First-principles data

An O atom (bonded to 1 In, 2 Ga and 1 Zn; 3.66 Å from the defect) at an O vacancy (charge +2; the missing O was bonded to 2 In and 1 Ga; nearest metals In at 2.5 Å, Ga at 3.0 Å, In at 3.0 Å, Zn at 3.1 Å and In at 3.3 Å) in reduced-density amorphous InGaZnO4 (ρ = 5.53 g cm⁻³) was studied in r2SCAN (remark: not checked against measurements; a learned potential made the glass; without the cell's charged background, about 0.2 eV higher per unit of positive charge; with the core hole its sign may differ), where its initial-state contribution to the O 1s binding energy shift from the average over O atoms in the defect-free film equals 0.16 eV and its O 1s binding energy shift without final-state effects, relative to the same atom in the absence of the defect equals -0.19 eV.